Calculated properties

We ran r2SCAN+rVV10 on a neutral interstitial H atom (H_{i}) in ScInSiGeO7 [P1, triclinic] (vs. pure elements, 33 atoms/cell) and found that its formation enthalpy is 1.71 eV.
When a neutral Si-on-Sn antisite (SiSn) (site 1 of 2) in SnGeSiN4 [Pm, monoclinic] (vs. pure elements, 28 atoms/cell) is calculated with vdW-DF-cx (remark: doubtful: it includes the strain energy of another functional's geometry), the formation enthalpy is -4.05 eV.
When a neutral Al vacancy defect (VAl) in GaAlO3 [R32, rhombohedral] (vs. pure elements, 40 atoms/cell) is calculated with r²SCAN, the formation enthalpy is 12.91 eV.
We ran rev-vdW-DF2 on a neutral W-on-Te antisite (site 1 of 4) in W3MoSe4Te4 [P3m1] (36-atom cell, from the pure elements) and found that its formation enthalpy is 4.15 eV.
We ran PBEsol on neutral interstitial P (P_{i}) in ordered GaP0.25Sb0.75 [Amm2, orthorhombic] (vs. pure elements, 32 atoms/cell) and found that its formation enthalpy is 1.47 eV.
When a neutral In-on-Al antisite (InAl) in ordered In0.5Al0.5P [P-4m2, tetragonal] (vs. pure elements, 32 atoms/cell) is calculated with PBEsol, the formation enthalpy is 0.73 eV.
When neutral interstitial Ca (Ca_{i}) in rock-salt calcium telluride (32-atom supercell, Te-rich conditions) is calculated with PBE, the formation enthalpy is 6.47 eV.
We ran r2SCAN+rVV10 on a neutral O vacancy defect (VO) (5-fold site) in K3TaO8 [I-42m, tetragonal] (vs. pure elements, 24 atoms/cell) (remark: doubtful: it includes the strain energy of another functional's geometry) and found that its formation enthalpy is 0.09 eV.
When a neutral Te vacancy defect (VTe) (site 2 of 2) in Ge7SeTe6 [R3, rhombohedral] (vs. pure elements, 28 atoms/cell) is calculated with MACE-MPA-0 (machine-learned potential) (remark: doubtful: a label or description may not fit the structure that was computed), the formation enthalpy is 1.27 eV.
When a neutral Al vacancy defect (VAl) (site 2 of 2) in rhombohedral aluminum carbide (28-atom supercell, C-rich conditions) is calculated with r²SCAN (remark: doubtful: it includes the strain energy of another functional's geometry), the formation enthalpy is 4.47 eV.
We ran LDA on a neutral N vacancy in MoN [P63/mmc] (32-atom cell, N-rich) (remark: doubtful: it includes the strain energy of another functional's geometry) and found that its formation enthalpy is 2.29 eV.
When a neutral W vacancy defect (VW) in ordered W0.25Mo0.75N [P-3m1, trigonal] (vs. pure elements, 32 atoms/cell) is calculated with PET-MAD-S 1.6 (machine-learned potential), the formation enthalpy is -1.21 eV.
When a neutral Hf vacancy defect (VHf) in ordered Hf0.25Zr0.75O2 [P-4m2, tetragonal] (vs. pure elements, 48 atoms/cell) is calculated with PBE, the formation enthalpy is 16.12 eV.
When a neutral Nb vacancy defect (VNb) in rock-salt niobium carbide [Fm-3m, cubic] (54-atom supercell, Nb-rich conditions) is calculated with r²SCAN, the formation enthalpy is 4.09 eV.
We ran rev-vdW-DF2 on a neutral Te-on-Sb antisite (TeSb) in ScGe2SbTe5 [P3m1, trigonal] (vs. pure elements, 36 atoms/cell) and found that its formation enthalpy is 1.11 eV.
When a neutral Li vacancy defect (VLi) in Li2MgPb [Fm-3m, cubic] (vs. pure elements, 32 atoms/cell) is calculated with PBEsol (remark: doubtful), the formation enthalpy is 0.68 eV.
When a neutral Hf-on-Zr antisite (HfZr) in ordered Hf0.5Zr0.5O2 [P-421m, tetragonal] (vs. pure elements, 24 atoms/cell) is calculated with r²SCAN (remark: doubtful: it includes the strain energy of another functional's geometry), the formation enthalpy is -0.24 eV.
When a neutral H interstitial in AlN [F-43m] (32-atom cell, N-rich) is calculated with PBEsol, the formation enthalpy is 2.83 eV.
When a neutral In vacancy defect (VIn) in In2GaTe3 [P-3m1, trigonal] (vs. pure elements, 24 atoms/cell) is calculated with PBEsol, the formation enthalpy is 0.40 eV.
When a neutral S vacancy defect (VS) (site 3 of 5) in Hf2Sn2S7Te [Cm, monoclinic] (vs. pure elements, 24 atoms/cell) is calculated with rSCAN (remark: doubtful: it includes the strain energy of another functional's geometry), the formation enthalpy is 1.87 eV.
When a neutral Zn vacancy (site 4 of 4) in MgZn4S4Se [Cm] (30-atom cell, from the pure elements) is calculated with MACE-MPA-0 (machine-learned potential), the formation enthalpy is 3.76 eV.
When a neutral Ga vacancy (site 1 of 8) in Ga8TeSe7 [P3m1] (48-atom cell, from the pure elements) is calculated with r2SCAN+D3(BJ) (remark: doubtful: it includes the strain energy of another functional's geometry), the formation enthalpy is 2.98 eV.
When a neutral Ga vacancy defect (VGa) in ZnGaPS [R3m, rhombohedral] (vs. pure elements, 28 atoms/cell) is calculated with PBEsol (remark: doubtful), the formation enthalpy is 4.51 eV.
We ran MACE-MPA-0+D3(BJ) (machine-learned potential) on a neutral As vacancy defect (VAs) in zinc-blende indium arsenide (32-atom supercell, As-rich conditions) and found that its formation enthalpy is 1.63 eV.
We ran PBEsol on a neutral Ge interstitial in Ba5Ge3 [P4/ncc] (32-atom cell, Ba-rich) and found that its formation enthalpy is 1.52 eV.
When a neutral P vacancy defect (VP) in AlP (aluminum phosphide) [Pa-3, cubic] (32-atom supercell, Al-rich conditions) is calculated with PBEsol, the formation enthalpy is 2.24 eV.
When a neutral As vacancy defect (VAs) (next to 2 Ga and 2 In) in InGa2AlAs4 [P-4m2, tetragonal] (vs. pure elements, 64 atoms/cell) is calculated with LDA (remark: doubtful: it includes the strain energy of another functional's geometry), the formation enthalpy is 2.73 eV.
When a neutral O vacancy defect (VO) (next to 1 Sb and 2 Zn) in ZnSb2O4 (zinc antimonite) [P42/mbc, tetragonal] (vs. pure elements, 28 atoms/cell) is calculated with SevenNet-l3i5 (machine-learned potential), the formation enthalpy is 3.85 eV.
We ran SevenNet-l3i5 (machine-learned potential) on a neutral Sb vacancy in In3Sb [Pm-3m] (32-atom cell, Sb-rich) and found that its formation enthalpy is 0.07 eV.
When a neutral Si vacancy defect (VSi) in Li4Mg2SiSn [Cmm2, orthorhombic] (vs. pure elements, 32 atoms/cell) is calculated with PBE+D3(BJ) (remark: doubtful: it includes the strain energy of another functional's geometry), the formation enthalpy is 1.79 eV.
We ran SevenNet-0+D3(BJ) (machine-learned potential) on a neutral interstitial H atom (H_{i}) in α-titanium nitride bromide (vs. pure elements, 24 atoms/cell) and found that its formation enthalpy is -0.11 eV.
When a neutral Se-on-S antisite (SeS) (site 2 of 5) in NbW3S5Se3 [Cm, monoclinic] (vs. pure elements, 24 atoms/cell) is calculated with rev-vdW-DF2 (remark: doubtful: it includes the strain energy of another functional's geometry), the formation enthalpy is 0.73 eV.